Calculated properties

c-silicon (111), 9.5 Å film with H-terminated surfaces by PET-OMat-S (machine-learned potential) => surface energy referenced to the bulk and molecular H2 0.063 J m-2
HgMg3S2Se2 (11-20) (P3m1), 6.2-Å-thick slab by LDA => E_vac − E_VBM 5.91 eV